DFT results

compound & space group & functional & remark & highest zone-center phonon [cm⁻¹] \\
\hline
rhombohedral Bi1 Br6 Cs1 Li2 & R$\bar{3}$ & PET-OMat-S+D3(BJ) (machine-learned potential) & without LO-TO splitting & 254 \\